Task: estimate the rev-vdW-DF2 result for C adatom overlayer on Ir(100) (simulation cell of 1.19 nm² in the surface plane) (remark: the surface itself rearranges; a forced packing, past saturation).
Answer: mean formation energy per adsorbate (15.9 per nm², against CH4(g) and H2(g)) 2.07 eV